Calculated properties

1. CH$_{3}$N* → CH$_{3}$* + N* on Ru(0001): harmonic transition-state theory on RPBE//rev-vdW-DF2 log₁₀ of the forward rate constant k$_{f}$ (s⁻¹) at 200 °C -2.1, log₁₀ of the forward rate constant k$_{f}$ (s⁻¹) at 300 °C 0.6, log₁₀ of the forward rate constant k$_{f}$ (s⁻¹) at 400 °C 2.5, log10 of the reverse reaction rate per site in s⁻¹ at unit coverages and 300 °C -0.9
2. geminal-silanol-terminated α-quartz SiO$_{2}$(0001) (9.7 OH nm⁻²), etch step (*O)SiF3 + COF2(g) → *OCOF + SiF4(g) (COF2 breaking the last Si-O back bond; once the site has reacted with 1 HF), 1.44 nm² slab model: r2SCAN+rVV10 (remark: not checked against measurements; includes a rearrangement after desorption) E$_{des}$ of the gaseous product -0.07 eV
3. amorphous InGaZnO4 of low density (5.53 g/cm³), In atom (bonded to 5 O; 3.70 Å from the defect) at interstitial H (charge -1; as H on metal; nearest metals Zn at 1.6 Å, Zn at 1.7 Å, Zn at 2.9 Å, Zn at 3.1 Å and In at 3.3 Å): HSE06 on r2SCAN geometries (remark: such values missed their lab check, which had only other elements; a learned potential made the glass; usually not the lowest form at this charge) ¹¹⁵In NMR quadrupolar coupling parameter C_Q 301 MHz
4. OH⁻ formation from gaseous YO(OH) by electron-induced ion-pair dissociation, leaving YO⁺: r2SCAN-D4//ωB97X-D3(BJ) (remark: not checked against measurements) thermodynamic threshold energy at 0 K 9.00 eV